First-principles data

r2SCAN meta-GGA predicts that La2AsTe (R-3m) (-0.5% biaxial strain in the (11-20) plane) has a lowest optical phonon at the zone centre (negative if imaginary) of 97.93 cm⁻¹.
vdW-DF-C09 predicts that NaInS₂ (P3̄m1) has a lowest optical phonon at the zone centre (negative if imaginary) of 118.5 cm⁻¹.
DFT (PBEsol) gives LuNi₂Si₂ (I4/mmm) (-1% strain applied along the [100] axis) a lowest optical phonon at the zone centre (negative if imaginary) of 141.0 cm⁻¹.
r2SCAN meta-GGA gives AgHg₂BS₄ (I4̄) a lowest optical phonon at the zone centre (negative if imaginary) of 20.12 cm⁻¹.
DFT (PBEsol) gives TaPd (P4/nmm) (-3% equibiaxial strain in (001)) a lowest optical phonon at the zone centre (negative if imaginary) of 133.6 cm⁻¹.
Stillinger-Weber (force field) predicts that Hg₂Zn₃Se₂Te₃ (R3m) has a lowest optical phonon at the zone centre (negative if imaginary) of 28.93 cm⁻¹.
r2SCAN meta-GGA gives AgHg₂GaTe₄ (I4̄2m) a lowest optical phonon at the zone centre (negative if imaginary) of 22.21 cm⁻¹, a lattice thermal conductivity across the c axis at 300 K of 0.897 W/(m K) and a mean lattice thermal conductivity at 300 K with a single isotope of each element of 0.826 W/(m K).
r2SCAN meta-GGA gives Na2Li2SnO4 (C2/m) (-1.5% uniaxial strain along [100]) a lowest optical phonon at the zone centre (negative if imaginary) of 162.2 cm⁻¹, a mean electronic relative permittivity of 2.965 and a long-wavelength refractive index (mean over directions) of 1.722.
r2SCAN meta-GGA gives Cs₃RbAg₂P₂ (Pm) a lowest optical phonon at the zone centre (negative if imaginary) of 40.45 cm⁻¹.
DFT (PBEsol) gives AlCoF6 (R-3) a lowest optical phonon at the zone centre (negative if imaginary) of 109.6 cm⁻¹.
HSE06+D3 predicts that β-InSe (+1% strain applied along the [112̄0] axis) has a lowest optical phonon at the zone centre (negative if imaginary) of 10.23 cm⁻¹.
MACE-MPA-0 (machine-learned potential) gives Ti₄RhPd (P4/mmm) a lowest optical phonon at the zone centre (negative if imaginary) of 97.17 cm⁻¹.
r2SCAN meta-GGA gives Y₂Si₂O₇ (Fd3̄m) a lowest optical phonon at the zone centre (negative if imaginary) of 74.95 cm⁻¹.
r2SCAN meta-GGA gives GdGaO₃ (R3̄c) a lowest optical phonon at the zone centre (negative if imaginary) of -36.48 cm⁻¹.
PET-OMAD-S (machine-learned potential) gives Si₂GeSn (Cm) (-0.5% strain applied along the [010] axis) a lowest optical phonon at the zone centre (negative if imaginary) of 37.30 cm⁻¹.
DFT (PBEsol) predicts that Sn₄Ge₇Si (P3m1) (-1% equibiaxial strain in (0001)) has a lowest optical phonon at the zone centre (negative if imaginary) of 25.48 cm⁻¹.
r2SCAN+D3(BJ)-ATM predicts that Rb₂TlInO₄ (P2/m) (+1% equibiaxial strain in (010)) has a lowest optical phonon at the zone centre (negative if imaginary) of 71.72 cm⁻¹, a mean electronic relative permittivity of 4.198 and a long-wavelength refractive index (mean over directions) of 2.049.
r2SCAN meta-GGA gives Cu5Ge (Cmmm) (on the lattice of Cu5Si) a lowest optical phonon at the zone centre (negative if imaginary) of 146.7 cm⁻¹.
HSE06 hybrid DFT predicts that Ba2Ag8ZnHg (P-6m2) has a lowest optical phonon at the zone centre (negative if imaginary) of 43.03 cm⁻¹.
HSE12s predicts that Zr2MoAu (Fm-3m) has a lowest optical phonon at the zone centre (negative if imaginary) of 128.2 cm⁻¹.
r2SCAN meta-GGA predicts that Cd₃Zn₄Se₇ (R3) has a lowest optical phonon at the zone centre (negative if imaginary) of 50.57 cm⁻¹.
PET-OMAD-S (machine-learned potential) predicts that Sc3InAl2N6 (P3m1) has a lowest optical phonon at the zone centre (negative if imaginary) of 90.74 cm⁻¹, a mean lattice thermal conductivity at 300 K of 9.173 W/(m K), a lattice thermal conductivity across the c axis at 300 K of 9.803 W/(m K), a lattice thermal conductivity along the c axis at 300 K of 7.912 W/(m K) and a mean lattice thermal conductivity at 300 K with a single isotope of each element of 9.178 W/(m K).
GFN1-xTB (tight binding) gives NbTi₅C₆ (P3̄m1) (+3% [0001] uniaxial strain, lateral dimensions fixed) a lowest optical phonon at the zone centre (negative if imaginary) of 87.06 cm⁻¹.
r2SCAN meta-GGA predicts that anatase-type TaNO (-4.5% (001) biaxial strain, out-of-plane dimension fixed) has a lowest optical phonon at the zone centre (negative if imaginary) of -88.40 cm⁻¹.